Calculated properties

- Cu2VSe2S2 (Cmm2): vdW-DF (remark: doubtful: it includes the strain energy of another functional's geometry) energy of mixing from Cu2VS4 and Cu2VSe4 in the P-42m structure -4.499 meV/atom